Calculated properties

rev-vdW-DF2 run on Ni(CH2CHCH2)2 adsorbed on the mixed nickel/silicon-terminated (111) face of NiSi already covered with 5.2 iodine atoms per square nanometer, simulation cell of 1.16 nm² in the surface plane (remark: the layer rearranges into a higher form than its reference, and a lower one may exist) finished: d_min(Ni–Si), adsorbate Ni to surface Si = 2.29 angstrom, shortest bond from adsorbate Ni to surface Ni = 2.69 angstrom, d_min(C–Si), adsorbate C to surface Si = 1.94 angstrom, largest C-C bond length inside the adsorbate = 1.48 angstrom, length of the longest Ni-C bond within the adsorbed species = 2.17 angstrom
LDA on PBEsol geometries run on Cu (Fm-3m, cubic), randomly distributed In_Cu substitutional defects, 5.8 for every 100 atomic sites of the perfect crystal finished: N(EF) = 0.28 states/(eV atom)
r2SCAN + T-matrix run on zinc-blende Ge0.5Si0.5, S_{Ge}, ordered host, defect in charge state 0 (remark: not checked against measurements; rough, as its electronic state depends on the k-points; the real, disordered material conducts heat much less well; rough, as a distortion around the defect is nearly unstable; sensitive to a small gap between the defect's levels) finished: f_res,min from the phonon scattering phase shifts, sharp or broad resonance = 1.4 THz
optB86b-vdW on r2SCAN geometries run on AlRu (Pm-3m, cubic), Sb diffusion by exchange with a vacancy, substitutional on the Al site, paired with an Al vacancy, chemical potentials limited by the elemental phases or spontaneous vacancy formation, competing compounds neglected (remark: the same calculation in r2SCAN missed its lab check; a structure wasn't relaxed in its final electronic state; the vacancy wasn't relaxed in its final electronic state; diffusion in real samples may be far faster) finished: Ea for diffusion, equilibrium cv, Ru-rich = 5.35 eV, Ea for diffusion, equilibrium cv, Al-rich = 6.61 eV
LAK on r2SCAN geometries run on amorphous Ga-Zn mixed oxide with a molar Ga-to-Zn ratio of 2:1, O atom (bonded to 2 Ga and 1 Zn; 2.78 Å from the defect) at interstitial H (charge -1; as a hydroxyl; nearest metals Ga at 2.5 Å, Zn at 2.6 Å, Ga at 2.7 Å, Zn at 2.7 Å and Zn at 2.9 Å) (remark: such values missed their lab check; a learned potential made the glass; metals trap two of the electrons; includes a lasting rearrangement of the glass) finished: ¹⁷O quadrupolar coupling constant C_Q = 5.54 MHz
r2SCAN with HSE06 band edges run on alpha-BeO, Au_{Be} (remark: a further charge may be stable; this method missed its lab check) finished: maximum stable charge state, q_max = 2 e, lowest stable charge state q = -3 e
r2SCAN+rVV10 run on amorphous InGaZnO4 with 6.9 OH per nm², loss peak (mostly the umbrella of CH3 bonded to C) in the infrared difference spectrum (after less before, reacting groups only, field normal to the surface, 20 cm-1 line width) of the step O-H* + O-SiH2(NHtBu)* → (O)2SiH2* + tBuNH2 (earlier: SiH2(NHtBu)2 binds at O-H and loses NHtBu as tBuNH2), 1.2 nm² cell (remark: such values missed their lab check in r2SCAN+rVV10; one small patch, and a learned potential made the glass; the product may have lower forms) finished: band position (harmonic approximation) = 1382 cm^-1
r2SCAN+rVV10 run on supported Ta_5 cluster on bare ZrN(100), lowest-energy flat-lying configuration (remark: the program warned about an electronic state) finished: shortest Ta-Ta bond length in the cluster = 2.60 angstrom, nearest-neighbor distance to a surface N atom = 1.99 angstrom, Bader charge transfer from the cluster to the support (positive when the cluster loses electrons) = 0.17 e, net spin magnetisation of the cluster by Hirshfeld partitioning = 2.7 μ_B, cluster–substrate binding energy excluding the relaxation of the detached cluster (positive = bound) = 18.33 eV
r2SCAN+rVV10//rev-vdW-DF2 run on reaction hfac* → CF3C(O)CC(CF3)O* + H* on Al/Cu-terminated θ-CuAl2(101), hfac: hexafluoroacetylacetonate (remark: the same calculation in rev-vdW-DF2 missed its lab check; the surface itself rearranges) finished: Ea from the adsorbed reactant = 1.52 eV
TASK run on a Si vacancy near the interface of Si2N2O on Si(001), 2.1 Å into the Si from interface 2, at a site bonded to 4 Si (remark: one site in one model; the same calculation in HSE06 missed its lab check) finished: U_eff = E(q+1) + E(q−1) − 2E(q) at q = +1 = 0.35 eV, U_eff = E(q+1) + E(q−1) − 2E(q) at q = 0 = 1.16 eV
hybrid DFT (HSE06) run on wurtzite GaN (P63mc), F on N's site next to Fe on Ga's site, charge +1, spin 2, about Cs symmetry, nucleus: Ga with 4 N at 1.92 to 1.96 Å, 3.21 Å from the atom with the most spin, mean of 2 alike (remark: the isotropic part lacks core polarization) finished: ⁶⁹Ga isotropic hyperfine coupling = 13.4 MHz, ⁶⁹Ga anisotropic hyperfine parameter b (A∥ = a + 2b) = 1.13 MHz
HISS run on rutile GeO2, Os_{Ge}, total magnetization (μB): 0 for q = +2, 1 for q = +1 (remark: a lower electronic state was found) finished: generalised configuration coordinate offset ΔQ between the +2 and +1 charge states = 0.97 amu^½ Å, maximum atomic displacement between charge states +2 and +1 = 0.06 angstrom
binary-encounter-Bethe (BEB) theory on G0W0 levels//ωB97X-D3(BJ) run on gaseous CoF2, name: cobalt difluoride (remark: not checked against measurements) finished: electron collisional ionisation rate coefficient in a Maxwellian plasma with kT_e = 2 eV = 3.5e-17 m³/s, electron collisional ionisation rate coefficient in a Maxwellian plasma with kT_e = 3 eV = 4.5e-16 m³/s, electron collisional ionisation rate coefficient in a Maxwellian plasma with kT_e = 5 eV = 4.2e-15 m³/s, electron collisional ionisation rate coefficient in a Maxwellian plasma with kT_e = 10 eV = 2.8e-14 m³/s
G0W0@ωB97X-D3(BJ)//ωB97X-D3(BJ) run on gaseous Ti(OiPr)3, name: triisopropoxotitanium (remark: not checked against measurements) finished: binding energy of occupied level 1, counted from the highest, with levels of like energy grouped = 6.9 eV, binding energy of occupied level 2, counted from the highest, with levels of like energy grouped = 9.6 eV, binding energy of occupied level 3, counted from the highest, with levels of like energy grouped = 10.0 eV, binding energy of occupied level 4, counted from the highest, with levels of like energy grouped = 10.3 eV, binding energy of occupied level 5, counted from the highest, with levels of like energy grouped = 10.5 eV, binding energy of occupied level 6, counted from the highest, with levels of like energy grouped = 12.7 eV
r2SCAN+rVV10 run on amorphous HfO2 (6.7 F nm⁻²), ligand transfer F* + Ga(CH3)3 → CH3* + GaF(CH3)2, which hands CH3 to a top Hf atom (originally bonded to 5 F and 1 O), lateral cell area of 1.19 nm² (remark: one patch of a glass that a learned potential made; the saddle may be that of another motion; the surface is metastable, as it has a lower form) finished: zero-point energy correction to the activation barrier, relative to the adsorbed state = -0.06 eV, ZPE correction to the transition-state energy (vs. separated reactants) = 0.04 eV
r2SCAN+rVV10 run on lone Mn adatom on stepped Ag(111) at the B step (triangular microfacet) (remark: this method missed its lab check on barriers) finished: Ed on the upper terrace (hop mechanism) = 0.043 eV, barrier to adatom hopping along the ascending step edge, on the lower terrace side = 0.234 eV, step-descent barrier by hopping, from the upper step edge = 0.409 eV, Ehrlich–Schwoebel barrier for hopping (step-descent saddle energy minus terrace saddle energy) = 0.387 eV, exchange barrier for interlayer transport down the step, measured from the upper-edge site = 0.084 eV, additional step-edge barrier for exchange descent, taken as descent saddle energy minus terrace saddle energy = 0.062 eV
DFT-PBEsol run on Co (Fm-3m), adsorbed atomic H on the (111) surface, unreconstructed, with the B step (close-packed, with a triangular microfacet), on the vicinal (332) surface with terraces 11.3 Å wide, one H per 7.3 Å of step, with H at the step, in an fcc hollow, bonded to 2 Co of the step's edge and 1 Co of the terrace finished: magnetic moment on the H atom = 0.0 μ_B
transition-state theory with Eckart tunneling on CCSD(T)//ωB97X-D3(BJ) run on CuI + CH3CH2I → Cu(C2H5)I2 (gas phase, oxidative addition) (remark: the same calculation in ωB97M-V missed its lab check on rates; a large T1 diagnostic; needs a change of spin, so may be far slower; may be far slower at low pressure; a path in another spin may be far faster; backside and radical paths weren't searched; its basis overbinds saddles with such heavy atoms, so the barrier is probably too low) finished: log10 of the high-pressure-limit rate constant (cm³ molecule⁻¹ s⁻¹) for the triplet pathway at 100 °C = -42.6, log10 of the high-pressure-limit rate constant (cm³ molecule⁻¹ s⁻¹) for the triplet pathway at 200 °C = -36.3, log10 of the high-pressure-limit rate constant (cm³ molecule⁻¹ s⁻¹) for the triplet pathway at 300 °C = -32.2, log10 of the high-pressure-limit rate constant (cm³ molecule⁻¹ s⁻¹) for the triplet pathway at 400 °C = -29.3
r2SCAN+rVV10 run on a regular Al-O bond near the interface of Al2O3 on As-terminated In0.5Ga0.5As(001), 1.0 Å into the amorphous Al2O3 from interface 1, the upper As-terminated (001) face of In0.5Ga0.5As against Al2O3, total charge 0, reaction: Al-O + NH3 → Al-NH2 + H-O (remark: one path at one site in one model; the bonds that change differ from those named; an end point may not be fully relaxed; not checked against measurements) finished: forward energy barrier = 2.82 eV
HSE06 ΔSCF run on SiO2-capped Si0.75Ge0.25(001) pseudomorphically strained to silicon, O atom (bonded to 2 Si at 1.61 to 1.68 Å with an angle of 134°; 3.3 Å from the defect's centre; 0.8 Å into the amorphous SiO2 from the interface) at a Si dangling bond (backed by three Si) (charge -1; 0.5 Å into the Si0.75Ge0.25 from the interface) in a stack (remark: atoms' shifts narrowly missed their lab check; one small model of the interface; the alloy is an ordered stand-in) finished: XPS binding-energy shift of O 1s from the same atom's defect-free value = -0.58 eV
DD-r2SCAN run on beta-Si3N4 (P6_3/m, hexagonal), (H_{i} + H_{i}) complex, total magnetization (μB): 0 for q = +2, 1 for q = +1 (remark: one charge is never the lowest (negative U); the pair isn't bound at some charges) finished: generalised configuration coordinate offset ΔQ between the +2 and +1 charge states = 1.95 amu^½ Å, maximum atomic displacement between charge states +2 and +1 = 1.42 angstrom
r2SCAN molecular dynamics run on Si(111), with one CH3 on each top Si atom, one impact of a neutral 25 eV Ar atom, incident along the normal, aimed at a point 0.1 Å from the highest Si atom, on a line that passes 0.96 Å from H 2.3 Å above the top and 0.99 Å from H 2.3 Å above the top, slab at 0 K, depths below the host's highest atom, negative above it (remark: one trajectory, not a mean) finished: potential energy change at 1.2 fs = -0.01 eV, potential energy change at 7.1 fs = 0.25 eV, potential energy change at 13.1 fs = 2.43 eV, potential energy change at 19.8 fs = 8.32 eV, potential energy change at 31.5 fs = 11.26 eV, potential energy change at 72.1 fs = 10.85 eV
hybrid DFT (HSE06) run on Si dangling bond (backed by two C and one N) with added SH near the interface of nitrided SiO2 on 4H-SiC(11-20), 0.7 Å into the 4H-SiC from interface 2 (remark: one site in one model; shallow levels aren't counted; a lower structure may be missing) finished: stable charge state q for all Fermi levels in the 4H-SiC gap = 0.00 e
RPBE run on Ti diffusion along the Σ7 (0001) twist grain boundary in hcp Ru (remark: the same calculation in r2SCAN missed its lab check) finished: substitutional titanium energy relative to the most stable titanium state there = 0.00 eV, energy of the Ti_Ru–V_Ru pair relative to the most stable Ti state there = 1.26 eV